Computed values

When Sr5MgGa4 (P4/mmm) is calculated with r2SCAN, the interband part of Im ε(ω) at a photon energy of 0.5 eV is 47, the interband part of Im ε(ω) at a photon energy of 0.75 eV is 41, the interband part of Im ε(ω) at a photon energy of 1 eV is 23, the interband part of Im ε(ω) at a photon energy of 1.25 eV is 18, the interband part of Im ε(ω) at a photon energy of 1.5 eV is 17 and the interband part of Im ε(ω) at a photon energy of 2 eV is 11.